r²SCAN+rVV10 gives monoclinic Cs2KInBr6 (No. 14) a nearest-neighbour bond length d(In–Br) of 2.68 Å, a nearest-neighbour bond length d(K–Br) of 3.11 Å and a nearest-neighbour bond length d(Cs–Br) of 3.63 Å. r2SCAN predicts that tetragonal La2Pd3AuP4 (No. 115) has a nearest-neighbour bond length d(Pd–P) of 2.42 Å, a nearest-neighbour bond length d(Au–P) of 2.57 Å and a nearest-neighbour bond length d(La–P) of 3.20 Å. r2SCAN predicts that orthorhombic Ca2CuZn5 (No. 63) has a nearest-neighbour bond length d(Cu–Zn) of 2.47 Å, a d_NN(Zn–Zn) of 2.50 Å and a nearest-neighbour bond length d(Ca–Zn) of 3.05 Å. r²SCAN+rVV10 gives monoclinic CsRb2PaCl8 (No. 10) a nearest-neighbour bond length d(Pa–Cl) of 2.55 Å, a nearest-neighbour bond length d(Rb–Cl) of 3.08 Å and a nearest-neighbour bond length d(Cs–Cl) of 3.44 Å.